According to r²SCAN, CoSbTe (space group P2/m, #10) has a volumetric mass density of 8.14 g/cm^3, a formation energy ΔEcp relative to the most competing phases of 42 meV atom⁻¹, a cohesive energy per atom of 3.32 eV atom⁻¹ and a D(EF) of 0.22 per eV per atom. Measurements on CoSbTe (marcasite type, Pnnm) find a density of 8.11 g/cm³ (298 K, X-ray density).
According to r²SCAN, Zr2NbCd3 (space group P4/mmm, #123) has a volumetric mass density of 8.00 g/cm^3, a formation energy ΔEcp relative to the most competing phases of 68 meV atom⁻¹, a cohesive energy per atom of 3.56 eV atom⁻¹ and a D(EF) of 0.46 per eV per atom.
According to r²SCAN, Ti3NbC4 (space group I4/mmm, #139) has a volumetric mass density of 5.66 g/cm^3, a formation energy ΔEcp relative to the most competing phases of -1 meV atom⁻¹, a cohesive energy per atom of 7.29 eV atom⁻¹ and a D(EF) of 0.23 per eV per atom.
According to r2SCAN+U, Ni2FeF6 (space group P4_2/mnm, #136) has a volumetric mass density of 4.61 g/cm^3 and a formation energy ΔEcp relative to the most competing phases of 4 meV atom⁻¹.
At the r2SCAN+rVV10 level, Hf3Ru3As2Te (space group P-62m, #189) shows a volumetric mass density of 12.27 g/cm^3, a formation energy ΔEcp relative to the most competing phases of 128 meV atom⁻¹, a cohesive energy per atom of 6.14 eV atom⁻¹ and a D(EF) of 0.31 per eV per atom.
At the r2SCAN+U level, Nb2Mo2O11 (space group Cmm2) shows a volumetric mass density of 4.31 g/cm^3, a formation energy ΔEcp relative to the most competing phases of 83 meV atom⁻¹ and a D(EF) of 0.13 per eV per atom.
At the r2SCAN+rVV10 level, Cu2Ga4Te7 (space group C2) shows a volumetric mass density of 5.82 g/cm^3, a formation energy ΔEcp relative to the most competing phases of -2 meV atom⁻¹ and a cohesive energy per atom of 3.27 eV atom⁻¹. In the lab, Cu2Ga4Te7 (sphalerite, F-43m) shows a density of 5.93 g/cm³ (X-ray).
According to r²SCAN, VOF4 (space group P2_1/m, #11) has a volumetric mass density of 2.77 g/cm^3, a formation energy ΔEcp relative to the most competing phases of 83 meV atom⁻¹ and a cohesive energy per atom of 4.41 eV atom⁻¹.
According to r²SCAN, BaCr2P2 (space group I4/mmm, #139) has a volumetric mass density of 4.90 g/cm^3, a formation energy ΔEcp relative to the most competing phases of -96 meV atom⁻¹, a cohesive energy per atom of 4.00 eV atom⁻¹ and a D(EF) of 0.52 per eV per atom.
According to r²SCAN, pyrochlore Lu2Ti2O7 has a volumetric mass density of 7.41 g/cm^3, a formation energy ΔEcp relative to the most competing phases of 19 meV atom⁻¹ and a cohesive energy per atom of 7.04 eV atom⁻¹. Experiment gives it a density of 7.29 g/cm³.
According to r2SCAN+U, SrCrF4 (space group I4/mcm) has a volumetric mass density of 4.07 g/cm^3 and a formation energy ΔEcp relative to the most competing phases of -6 meV atom⁻¹. In the lab, SrCrF4 (I-4c2) shows a density of 4.11 g/cm³ (direct density measurement).
According to r²SCAN, BaInO (space group Pbcm, #57) has a volumetric mass density of 6.41 g/cm^3, a formation energy ΔEcp relative to the most competing phases of 75 meV atom⁻¹, a cohesive energy per atom of 4.22 eV atom⁻¹ and a D(EF) of 0.17 per eV per atom.
According to r²SCAN, Ag2BeSiO4 (space group Pc, #7) has a volumetric mass density of 5.88 g/cm^3, a formation energy ΔEcp relative to the most competing phases of 14 meV atom⁻¹ and a cohesive energy per atom of 5.13 eV atom⁻¹.
At the r2SCAN+rVV10 level, Rb2Li2Mg3H5F5 (space group Immm, #71) shows a volumetric mass density of 2.97 g/cm^3, a formation energy ΔEcp relative to the most competing phases of 34 meV atom⁻¹ and a cohesive energy per atom of 3.49 eV atom⁻¹.
At the r²SCAN level, ScPd5As (space group P4/mmm, #123) shows a volumetric mass density of 9.66 g/cm^3, a formation energy ΔEcp relative to the most competing phases of -25 meV atom⁻¹, a cohesive energy per atom of 4.64 eV atom⁻¹ and a D(EF) of 0.23 per eV per atom.
According to r²SCAN, Ca5Zr2Sb4 (space group P-4m2, #115) has a volumetric mass density of 4.40 g/cm^3, a formation energy ΔEcp relative to the most competing phases of 50 meV atom⁻¹, a cohesive energy per atom of 3.92 eV atom⁻¹ and a D(EF) of 0.14 per eV per atom.
At the r2SCAN+rVV10 level, Ba2Sr2AsPH2 (space group P2_1/m, #11) shows a volumetric mass density of 4.30 g/cm^3, a formation energy ΔEcp relative to the most competing phases of 6 meV atom⁻¹ and a cohesive energy per atom of 3.55 eV atom⁻¹.
According to r2SCAN+rVV10, AlTiN2 (space group P4/mmm, #123) has a volumetric mass density of 4.76 g/cm^3, a formation energy ΔEcp relative to the most competing phases of 257 meV atom⁻¹, a cohesive energy per atom of 6.16 eV atom⁻¹ and a D(EF) of 0.25 per eV per atom.
According to r²SCAN, half-Heusler TiCoSb (space group F-43m) has a volumetric mass density of 7.57 g/cm^3, a formation energy ΔEcp relative to the most competing phases of -280 meV atom⁻¹ and a cohesive energy per atom of 4.64 eV atom⁻¹.
At the r2SCAN+rVV10 level, MgBeSe2 (space group I-42d, #122) shows a volumetric mass density of 3.76 g/cm^3, a formation energy ΔEcp relative to the most competing phases of 53 meV atom⁻¹ and a cohesive energy per atom of 3.93 eV atom⁻¹.
According to r²SCAN, Mo2Tc5Ge2 (space group I4/mmm) has a volumetric mass density of 10.59 g/cm^3, a formation energy ΔEcp relative to the most competing phases of 45 meV atom⁻¹, a cohesive energy per atom of 5.65 eV atom⁻¹ and a D(EF) of 0.59 per eV per atom.
According to r²SCAN, Sr4CdSi7 (space group Fmm2, #42) has a volumetric mass density of 3.84 g/cm^3, a formation energy ΔEcp relative to the most competing phases of 32 meV atom⁻¹, a cohesive energy per atom of 3.81 eV atom⁻¹ and a D(EF) of 0.35 per eV per atom.
At the r2SCAN+rVV10 level, Y3BiTe2 (space group Immm, #71) shows a volumetric mass density of 6.82 g/cm^3, a formation energy ΔEcp relative to the most competing phases of 14 meV atom⁻¹, a cohesive energy per atom of 4.86 eV atom⁻¹ and a D(EF) of 0.47 per eV per atom.
According to r²SCAN, Mg7Zn3F20 (space group Pmn2_1, #31) has a volumetric mass density of 3.74 g/cm^3, a formation energy ΔEcp relative to the most competing phases of 1 meV atom⁻¹ and a cohesive energy per atom of 4.59 eV atom⁻¹.
According to r2SCAN+rVV10, Rb2Li2Mg3H4F6 (space group I4/mmm, #139) has a volumetric mass density of 3.14 g/cm^3, a formation energy ΔEcp relative to the most competing phases of 34 meV atom⁻¹ and a cohesive energy per atom of 3.72 eV atom⁻¹.
At the r²SCAN level, Sc3Ru4In (space group Im-3m, #229) shows a volumetric mass density of 8.32 g/cm^3, a formation energy ΔEcp relative to the most competing phases of 20 meV atom⁻¹, a cohesive energy per atom of 5.43 eV atom⁻¹ and a D(EF) of 0.79 per eV per atom.
At the r²SCAN level, fluorite-type PtGa2 (space group Fm-3m) shows a volumetric mass density of 10.63 g/cm^3, a formation energy ΔEcp relative to the most competing phases of -44 meV atom⁻¹, a cohesive energy per atom of 4.40 eV atom⁻¹ and a D(EF) of 0.36 per eV per atom.
According to r²SCAN, Pb7Ti4Sn3O21 (space group R3, #146) has a volumetric mass density of 8.54 g/cm^3, a formation energy ΔEcp relative to the most competing phases of 42 meV atom⁻¹ and a cohesive energy per atom of 5.20 eV atom⁻¹.
At the r²SCAN level, BN (space group Pm-3n) shows a volumetric mass density of 1.36 g/cm^3, a formation energy ΔEcp relative to the most competing phases of 1497 meV atom⁻¹ and a cohesive energy per atom of 5.37 eV atom⁻¹. In experiments on BN (amorphous), the density is 2.28 g/cm³. In experiments on BN (phase not stated), the cohesive energy is 6.68 eV per atom (bulk 3D crystal).
According to r²SCAN, Ca8MnGe (space group P4/nmm, #129) has a volumetric mass density of 2.02 g/cm^3, a formation energy ΔEcp relative to the most competing phases of 38 meV atom⁻¹, a cohesive energy per atom of 2.56 eV atom⁻¹ and a D(EF) of 0.49 per eV per atom.
At the r2SCAN+rVV10 level, Rb4Te3S3 (space group P1) shows a volumetric mass density of 4.00 g/cm^3, a formation energy ΔEcp relative to the most competing phases of 18 meV atom⁻¹ and a cohesive energy per atom of 2.95 eV atom⁻¹.
At the r²SCAN level, NaCaAg2 (space group Fm-3m) shows a volumetric mass density of 4.91 g/cm^3, a cohesive energy per atom of 2.34 eV atom⁻¹ and a D(EF) of 0.328 per eV per atom.